Simulation summary

Formula, Space group, Theory, E_f [eV per atom]
TiW3CN3, P-6m2, PET-OMAD-S (machine-learned potential), -0.81